Computed values

[r2SCAN meta-GGA] Co2Ni2Pt5 (I4/mmm): density ρ = 16.58 g/cm^3, decomposition energy (negative if stable) = 5 meV per atom, cohesive energy = 5.38 eV/atom, total DOS at the Fermi energy = 0.90 per eV per atom
[r2SCAN+rVV10] Mg12AsTe10Br (P-42m): density ρ = 3.66 g/cm^3, decomposition energy (negative if stable) = 37 meV per atom, cohesive energy = 3.15 eV/atom
[r2SCAN meta-GGA] BaCaSiO4 (P212121): density ρ = 4.59 g/cm^3, decomposition energy (negative if stable) = 21 meV per atom, cohesive energy = 6.16 eV/atom
[r2SCAN meta-GGA] NaCa15Ir8Ta8O48 (P1): density ρ = 7.72 g/cm^3, decomposition energy (negative if stable) = 43 meV per atom, cohesive energy = 6.25 eV/atom, total DOS at the Fermi energy = 0.22 per eV per atom